zircon-type HfSiO4, pair made of a P-on-Si substitution and a B-on-Si substitution, ground-state structure at each charge state q / DD-r2SCAN (remark: not checked against measurements) / relaxation volume (charge 0): -8.6 Å³ / slope of the formation energy with tensile biaxial strain in the (001) plane (charge 0): 91 meV/% / slope of the formation energy with tensile strain under uniaxial stress along [100] (charge 0, minimum over orientations): 41 meV/% / slope of the formation energy with tensile strain under uniaxial stress along [100] (charge 0, maximum over orientations): 45 meV/%
fluorinated wurtzite ZnO(10-10), with 11.9 F per nm², C atom (bonded to H and 2 C) of intact adsorbed hexafluoroacetylacetone (enol), coverage 0.75 per nm² / r2SCAN ΔSCF on r2SCAN+rVV10 geometries (remark: not checked against measurements; the surface is metastable, as it has a lower form; at best metastable, as a reacted form is lower; a bond of the surface opens; less sure, as electrons probably drifted into a level that the hole pulls down) / core-level C 1s binding-energy shift (relative to C bonded to H and 2 C in gaseous Hhfac): 0.16 eV / final-state (screening) part of the C 1s shift (relative to C bonded to H and 2 C in gaseous Hhfac): -1.01 eV
freestanding anatase (I41/amd) TiO2 (101) slab with 6 cation layers, dopants in the second cation layer: 1 La for Ti and 1 interstitial H in a bare 2×1 cell of 39 Å² / r2SCAN on r2SCAN+rVV10 geometries (remark: the same calculation in r2SCAN+rVV10 missed its lab check) / segregation energy from the film's middle (negative if favorable): -0.082 eV per La
initially unpassivated InP(110) with oxygen adsorbed to an areal density of 24.5 atoms/nm², removal of one surface atom as PO(g), periodic surface cell, 1.47 nm² in area / rev-vdW-DF2//r2SCAN+rVV10 (remark: not checked against measurements; a rebuilt layer, which a real surface needn't reach; an upper bound) / removal energy (at the easiest site found, with any ligands taken from the surface): 7.85 eV
adsorbed CH3NCH2 → adsorbed CH3NCH + adsorbed H on θ-CuAl2(101) with Al/Cu termination / r2SCAN+rVV10//rev-vdW-DF2 (remark: the same calculation in rev-vdW-DF2 missed its lab check) / activation barrier from the adsorbed reactant: 1.05 eV / energy of the transition state relative to the gas-phase reactant: -0.73 eV
0.5 ML O(3-fold hollow)/Mo(110)-(2×1), O atom (bonded to C and Si, and to Mo of the surface; one of 2 alike) of intact adsorbed Si(OEt)4, adsorbate coverage of 0.89 per nm² / PBEsol ΔSCF on r2SCAN+rVV10 geometries (remark: its lab check passed, but had no case like this; at best metastable, as a reacted form is lower) / core-level O 1s binding energy (from the Fermi level, calibrated to one measured line): 532.78 eV
decomposition of surface-bound CH3CH2OH to surface-bound CH3CHOH and H on Ru(0001) with 2.9 coadsorbed PF3 per nm², slab area 1.02 × 10⁻¹⁴ cm² per cell / harmonic transition-state theory on rev-vdW-DF2 (remark: this method missed its lab check on clean surfaces' barriers) / log10 of the forward rate constant in s⁻¹ (200 °C): 6.8 / log10 of the forward rate constant in s⁻¹ (300 °C): 7.8 / log10 of the forward rate constant in s⁻¹ (400 °C): 8.5 / log10 of the backward rate constant in s⁻¹ (300 °C, per site at unit coverages): 6.2
monoclinic Ga2O3, pair made of Li at an interstitial site and a Fe-on-Ga substitution, charge +1, spin 5/2, on the Ga site with 6 O at a mean 2.00 Å, about C1 symmetry, nucleus: Ga with 4 O at 1.83 to 1.86 Å, 3.3 Å from the atom with the most spin / PBEsol on HSE06 geometries (remark: the isotropic part lacks core polarization) / isotropic ⁶⁹Ga hyperfine coupling a: 9.39 MHz / axial ⁶⁹Ga hyperfine coupling b (A∥ = a + 2b): 0.99 MHz